gas-phase dissociative ionization e⁻ + Hguan → (CH3)2CHNHC(N(CH3)2)NC(CH3)2⁺ + H + 2 e⁻, parent molecule: N,N'-diisopropyl-N'',N''-dimethylguanidine by ωB97M-V//ωB97X-D3(BJ) => thermochemical threshold at 0 K 7.94 eV
electron-impact ion-pair formation of Ta⁺ and O⁻ from gas-phase TaO by CCSD(T)//ωB97X-D3(BJ) (remark: not checked against measurements; some of this molecule's thresholds have a large triples correction; an atom's spin-orbit lowering may be too small) => thermochemical threshold at 0 K 14.23 eV
the gas-phase dissociative electron attachment e⁻ + RuF(CO)4 → Ru(CO)4⁻ + F by r2SCAN-D4//ωB97X-D3(BJ) (remark: not checked against measurements) => thermochemical threshold at 0 K 1.48 eV
electron-induced loss of a singly charged hydrogen cation from gas-phase SiH₃(SH) leaving neutral SiH₂(SH) and 2 free electrons by ωB97M-V//ωB97X-D3(BJ) (remark: not checked against measurements) => thermochemical threshold at 0 K 17.29 eV
the gas-phase dissociative electron attachment e⁻ + RuCl(CO)4 → Ru(CO)4⁻ + Cl by B2GP-PLYP-D3(BJ)//ωB97X-D3(BJ) (remark: not checked against measurements) => thermochemical threshold at 0 K 0.64 eV
gas-phase dissociative ionization e⁻ + InH2(NHMe) → InH(NHMe) + H⁺ + 2 e⁻ by PBE0-D3(BJ)//ωB97X-D3(BJ) (remark: not checked against measurements) => thermochemical threshold at 0 K 16.57 eV
gas-phase ion-pair formation e⁻ + SbHMe → SbH⁻ + CH3⁺ + e⁻ by ωB97M-V//ωB97X-D3(BJ) (remark: not checked against measurements) => thermochemical threshold at 0 K 10.71 eV
the gas-phase dissociative electron attachment e⁻ + SnCl2I → SnCl2 + I⁻ by ωB97M-V//ωB97X-D3(BJ) (remark: not checked against measurements) => thermochemical threshold at 0 K -2.24 eV
gas-phase DEA channel GaH(PH₃) + e⁻ → GaH⁻ + PH₃ by CCSD(T)//ωB97X-D3(BJ) (remark: not checked against measurements) => thermochemical threshold at 0 K 0.07 eV
e + TiF₂Cl → F + TiFCl+ + 2e (dissociative ionization, gas phase) by CCSD(T)//ωB97X-D3(BJ) (remark: not checked against measurements) => thermochemical threshold at 0 K 14.36 eV
the gas-phase dissociative electron attachment e⁻ + CuCl(C2Me2) → Cu(C2Me2)⁻ (as loosely held pieces) + Cl, C2Me2: 2-butyne by ωB97M-V//ωB97X-D3(BJ) (remark: not checked against measurements) => thermochemical threshold at 0 K 4.23 eV
the gas-phase ion-pair formation e⁻ + Y(EtCp)2 → Y(EtCp)⁺ (rearranged) + EtCp⁻ + e⁻ by ωB97M-V//ωB97X-D3(BJ) (remark: not checked against measurements) => thermochemical threshold at 0 K 7.70 eV